Calculated properties

- bare Ru(0001) facet, reaction Pt(MeCp)Me3 → Pt(MeCp)Me2* + Me* (dissociative adsorption), periodic surface cell, 1.01 nm²: r2SCAN+rVV10 zero-point correction to the activation barrier (from the adsorbed state) -0.11 eV, zero-point correction to the adsorption energy before reaction 0.00 eV
- surface reaction H2O2* → OOH* + H* over Ir(111) at a Me-amd coverage of 2.5 per nm², 1.61 nm² cell, Me-amd: N,N'-dimethylacetamidinate: harmonic transition-state theory on r2SCAN+rVV10//rev-vdW-DF2 (remark: the same calculation in rev-vdW-DF2 missed its lab check on clean surfaces' barriers; any barrier to entering the layer is left out) log10 of the reaction probability per collision from the gas (300 °C, if the layer doesn't block it) 0.0
- germanium in Fd-3m, #227, S on Ge's site at the 90° Shockley partial, Burgers vector 1/6⟨112⟩, line along ⟨110⟩, glide plane (111), core structure: glide set, with the double-period reconstruction, one defect per 16.1 Å of line: HSE06 on r2SCAN geometries (remark: the same calculation in r2SCAN missed its lab check in Si; an electronic state is unsure) binding energy to the dislocation (positive if they attract, Fermi level 0.04 eV above the valence band) 0.86 eV, binding energy to the dislocation (positive if they attract, Fermi level 0.61 eV above the valence band) 1.62 eV
- amorphous oxide with a metal composition of In:Ga:Zn = 4:1:1, O atom (of a hydroxyl; neighbours In at 2.20 Å (which has 6 O), In at 2.32 Å (6 O); H at 0.980 Å; 0.98 Å from the defect) at interstitial H (charge -1; as a hydroxyl; nearest metals In at 2.5 Å, In at 2.7 Å, In at 2.8 Å, In at 3.2 Å and In at 3.3 Å): DFT (r2SCAN) (remark: such values missed their lab check; a learned potential made the glass; metals trap two of the electrons, and in HSE06 such forms are almost never as stable as charge +1; includes a lasting rearrangement of the glass) quadrupole coupling C_Q of ¹⁷O 6.22 MHz, field-gradient asymmetry η 0.62
- perovskite BaTiO3 with 1 Na for Ba and 1 Ta for Ti in 8 formula units, one quasi-random cell, stress-free, space group Cm, pseudocubic axes a ≤ b ≤ c: DFT-LDA (remark: the same calculation in PBEsol on the r2SCAN+rVV10 structure missed its lab check) optical permittivity along a 6.10, optical permittivity along b 6.10, optical permittivity along c 6.03
- polar orthorhombic (Pca21) Hf0.5Zr0.5O2 with Ba on 3.12% of the cation sites and compensating vacancies on 1.56% of the O sites, (111) film at -2% biaxial strain, one quasi-random Zr16Hf15BaO63 cell, lowest unconstrained path found for polarization reversal in 32 formula units: r2SCAN+rVV10 volume per cation site (at the transition state) 33.31 Å³, calculated band gap (at the transition state) 4.3 eV
- amorphous oxide with a metal composition of In:Ga:Zn = 2:1:1, O atom (bonded to 1 In and 2 Ga at 1.83 to 2.16 Å), quenched sample no. 8, free of defects: DFT (r2SCAN) (remark: such values missed their lab check; a learned potential made the glass) quadrupole coupling C_Q of ¹⁷O 4.48 MHz, field-gradient asymmetry η 0.40
- gaseous Mo(O2CH)3, name: tris(formato)molybdenum: binary-encounter-Bethe (BEB) theory on G0W0 levels//ωB97X-D3(BJ) (remark: not checked against measurements) electron-impact ionization rate coefficient (Maxwellian electrons, kT = 2 eV) 3.7e-16 m³/s, electron-impact ionization rate coefficient (Maxwellian electrons, kT = 3 eV) 3.1e-15 m³/s, electron-impact ionization rate coefficient (Maxwellian electrons, kT = 5 eV) 2.1e-14 m³/s, electron-impact ionization rate coefficient (Maxwellian electrons, kT = 10 eV) 1.2e-13 m³/s
- N on O's site near the interface of amorphous HfO2 on amorphous InGaZn4O7, 5.5 Å into the amorphous HfO2 from interface 2, at a site bonded to 4 Hf: TASK (remark: one site in one model; shallow levels aren't counted; includes a wider rearrangement of the stack; a more oxidized form may be more stable) stable charge with the Fermi level at the VBM of amorphous InGaZn4O7 5 e, stable charge with the Fermi level at the CBM of amorphous InGaZn4O7 -1 e
- a-Ga-Zn-O (cation ratio Ga:Zn = 5:1), O atom (bonded to 1 Ga and 2 Zn; 2.58 Å from the defect) at interstitial H (charge -1; as a hydroxyl; nearest metals Ga at 2.4 Å, Ga at 2.6 Å, Zn at 2.7 Å, Ga at 3.0 Å and Ga at 3.2 Å): HSE06 on r2SCAN geometries (remark: such values missed their lab check; a learned potential made the glass; metals trap two of the electrons; includes a lasting rearrangement of the glass) quadrupole coupling C_Q of ¹⁷O 4.88 MHz
- (V_N + O) near the interface of GaN(1-100) with overlying SiO2, 0.5 Å deep in GaN, measured from interface 1: HISS (remark: one site in one model; includes a wider rearrangement of the stack; the carrier is trapped on other atoms nearby; not checked against measurements) binding energy (positive if bound) relative to a free O atom (charge 0 before and after) 7.09 eV
- the reaction Si2Cl6* → SiCl2SiCl3* + Cl* on Si/Ti-terminated C54-TiSi2(131) (axes a < b < c): r2SCAN+rVV10//rev-vdW-DF2 (remark: not checked against measurements) reaction energy (each species adsorbed separately) -2.55 eV
- a-In-Zn-O (cation ratio In:Zn = 5:1), O atom (bonded to 2 In and 2 Zn; 3.63 Å from the defect) at interstitial H (charge +1; as a hydroxyl; nearest metals In at 2.6 Å, In at 2.7 Å, In at 2.8 Å, In at 2.9 Å and In at 3.1 Å): DFT (r2SCAN) (remark: such values missed their lab check; a learned potential made the glass) quadrupole coupling C_Q of ¹⁷O 2.11 MHz, field-gradient asymmetry η 0.29
- reaction ScCp3(g) + 5/2 SiH2Cl2(g) → ScSi(s) + 3 CpH(g) + 3/2 SiHCl3(g) + 1/2 HCl(g): ωB97M(2) with measured sublimation enthalpies and rev-vdW-DF2's formation energy of the solid (remark: the same calculation in ωB97M-V missed its lab check) reaction enthalpy at 298 K 1.94 eV
- the aqueous cleavage of the Si-O bond of Si(CH3)(OH)2-OH (a cluster model of a low-k organosilicate) by water (helped by H3PO4), 3 further explicit waters, etchant at 1 mol/L, an alternative to the lowest path found, direct path with no adduct: r2SCAN-D4/SMD//B3LYP-D4 (remark: this method missed its lab check) Gibbs energy barrier at 25 °C (largest rise from the reactants or any minimum reached first) 79.3 kJ/mol
- amorphous oxide with a metal composition of In:Ga:Zn = 3:1:2, Ga atom (neighbours O at 1.82, 1.89, 2.00 and 2.20 Å; H at 1.64 Å; nearest metal In at 3.00 Å; 1.64 Å from the defect) at an O vacancy with one H 2.0 Å away (charge -1; as H on metal; the missing O was bonded to 3 In; the metals nearest to the vacant site are In at 1.7 Å, In at 1.7 Å, In at 2.2 Å, Ga at 3.6 Å and Ga at 3.6 Å): HSE06 ΔSCF on r2SCAN geometries (remark: not checked against measurements; a learned potential made the glass; metals trap two of the electrons, and in HSE06 such forms are almost never as stable as charge +1; without the cell's charged background, about 0.2 eV higher per unit of positive charge) core-level Ga 2p binding-energy shift (relative to its element's mean in the defect-free film) -0.33 eV
- monoclinic gallia, Ca-for-Ga substitution neighboring a Si-for-Ga substitution, ground-state configuration in each charge state: hybrid DFT (HSE06) (remark: the supercell may bias an open shell's anisotropy; not checked against measurements) lowest principal value of the elastic dipole (positive if it expands the crystal) (charge +1, Fermi level at the valence band top) 5.1 eV, middle principal value of the elastic dipole (positive if it expands the crystal) (charge +1, Fermi level at the valence band top) 9.9 eV, highest principal value of the elastic dipole (positive if it expands the crystal) (charge +1, Fermi level at the valence band top) 14.3 eV
- wurtzite AlN alloyed with Mg and Hf at 8.33% and 8.33% of the cation sites, respectively, biaxially strained (+3%) (0001) film, single Al40Mg4Hf4N48 SQS, coherent polarization reversal through the layered hexagonal phase: r2SCAN+rVV10 (remark: not checked against measurements) switching barrier 132.9 meV per formula unit, energy of the reversed state relative to the start, with the dopants left in place 0.2 meV per formula unit, spontaneous polarization (half the charge switched along c) 107.2 μC/cm²
- the reaction (CH3)3CNH2* → CH3C(CH2)(CH3)NH2* + H* on Mo(110) precovered with 10.7 F per nm², 1.12 nm² cell: RPBE//rev-vdW-DF2 (remark: the layer rearranges into a higher form than its reference, and a lower one may exist; the layer has a lower arrangement that the search missed) activation barrier from the adsorbed reactant 1.46 eV
- Cl/Si(100)-(2×1) (two Cl per dimer, one on each atom), one impact of a neutral 50 eV Kr atom, incident along the surface normal, on a trajectory passing 1.91 Å from the Si atom 1.2 Å below the top and 0.14 Å from the Si atom 2.5 Å below the top, substrate at 0 K, at the moment of maximum force on the projectile: r2SCAN molecular dynamics (remark: the slab is thin for this impact; one trajectory, not a mean) depth of the projectile (below the host's highest atom, negative above it) 1.12 Å
- sapphire (aluminium oxide), P-for-Al substitution, net charge +2 e: r2SCAN + T-matrix (remark: not checked against measurements; the defect's scattering is probably a little low; a charged defect's resonance can depend on the cell's size) lowest resonant phonon-scattering frequency (sharp or broad, from the scattering phase shifts) 11 THz
- a-In-Ga-O (cation ratio In:Ga = 1:5), O atom (bonded to 3 Ga; 3.71 Å from the defect) at interstitial H (charge +1; as a hydroxyl; nearest metals Ga at 2.3 Å, Ga at 2.6 Å, Ga at 2.8 Å, Ga at 2.8 Å and Ga at 2.8 Å): HSE06 on r2SCAN geometries (remark: such values missed their lab check; a learned potential made the glass) quadrupole coupling C_Q of ¹⁷O 5.03 MHz
- zinc blende AlN with Be on 25% of the cation sites and Si on 25% of the cation sites, stress-free, one quasi-random Al24Be12Si12N48 cell: DFT-LDA (remark: not checked against measurements) lattice constant a 4.197 Å
- acid dissociation [Sc(C3H3O4)(H2O)5]²⁺ ⇌ [Sc(C3H2O4)(H2O)4]⁺ + H2O + H⁺ in water, ligand, in any protonation state: malonate: ωB97M-V/C-PCM//B3LYP-D4 with no outer waters and a literature proton hydration energy (remark: the same calculation in ωB97M-V/SMD missed its lab check) pKa at 25 °C -4.5